r2SCAN molecular dynamics predicts that one impact of a neutral 35 eV Ar atom on Si-CH₃-capped amorphous SiO₂ with 4.1 groups per nm² (incident along the normal, on a line that passes 0.98 Å from H 1.2 Å above the top and 1.54 Å from H 1.4 Å above the top, slab at 0 K) (remark: the total energy wasn't well conserved; one trajectory, not a mean; a learned potential made the glass) has a highest recoil energy among the slab's oxygen atoms of 1.84 eV, a highest recoil energy among the slab's silicon atoms of 1.72 eV, a highest recoil energy among the slab's carbon atoms of 5.20 eV and a highest recoil energy among the slab's hydrogen atoms of 1.14 eV. r2SCAN molecular dynamics gives one impact of a neutral 25 eV Ar atom on hydroxylated monoclinic HfO2(001), with 7.6 bridging OH per nm², after adding 7.6 HF per nm² (incident along the normal, aimed at a point 0.1 Å from the highest Hf atom, on a line that passes 0.70 Å from F at the top and 1.99 Å from H at the top, slab at 0 K) (remark: the total energy wasn't well conserved; one trajectory, not a mean) a highest recoil energy among the slab's oxygen atoms of 2.45 eV, a highest recoil energy among the slab's hafnium atoms of 1.23 eV, a highest recoil energy among the slab's hydrogen atoms of 0.84 eV and a highest recoil energy among the slab's fluorine atoms of 10.58 eV.